r²SCAN+rVV10 run on non-crystalline SiO2 carrying 4.1 OH per nm² of surface, surface O atom (bonded to Si, and to Si of the adsorbate; 0.3 Å below the adsorbate-free surface's top heavy atom; one of 2 alike) beside the adsorbed product of the step O-H* + O-SiH2I* → (O)2SiH2* + HI (earlier: SiH2I2 binds at O-H and loses I as HI), coverage = 0.69/nm2 (remark: one small patch, and a learned potential made the glass; the surface is metastable, as it has a lower form; the product may have lower forms) finished: O-Si bond distance = 1.62 Å, O–Si bond length to the adsorbate = 1.63 Å